{"compound": "pyrochlore Mn₂Y₂O₇", "method": "r2SCAN+rVV10", "bulk modulus [GPa]": 216}
{"compound": "Sr2GaSi", "space_group": "Amm2", "method": "r²SCAN", "bulk modulus [GPa]": 40}